Calculated properties

Within DFT-r2SCAN, ScPt6Ga (P4/mmm) is found to have a quadrupole coupling size (Ga) of 0.540 MHz and a highest NQR line (Ga) of 0.270 MHz.
Within r2SCAN+rVV10, LiC3O3N3H3Cl (R3m) is found to have a quadrupole coupling size (N) of 3.32 MHz, a highest NQR line (N) of 2.90 MHz, a field gradient Vzz (H) of 2.72 ×10²¹ V/m², a field gradient's asymmetry (H) of 0.18, a quadrupole coupling size (H) of 0.188 MHz and a highest NQR line (H) of 0.150 MHz.
CsAu3S2 (P-3m1, no. 164) was studied in r2SCAN+rVV10, where its quadrupole coupling size (S) equals 0.148 MHz and its highest NQR line (S) equals 0.074 MHz.
Within r2SCAN+rVV10, C10H10ClN3O2S (P-1) is found to have a quadrupole coupling size (Cl) of 68.1 MHz and a highest NQR line (Cl) of 34.0 MHz.
Ca2LaRuO6 (Pc, no. 7) was studied in DFT-r2SCAN, where its quadrupole coupling size (Ru) equals 19.0 MHz and its highest NQR line (Ru) equals 5.41 MHz.
Rb2SnBr2Cl2 (I4/mmm) was studied in r2SCAN+rVV10, where its quadrupole coupling size (Cl) equals 17.8 MHz and its highest NQR line (Cl) equals 8.99 MHz.
C4H7CuNO5 (P21/c, no. 14) was studied in r2SCAN+rVV10, where its quadrupole coupling size (Cu) equals 70.6 MHz and its highest NQR line (Cu) equals 36.1 MHz.
K2Sb(SO4)F3 (P212121, no. 19) was studied in DFT-r2SCAN, where its quadrupole coupling size (S) equals 3.68 MHz and its highest NQR line (S) equals 2.11 MHz.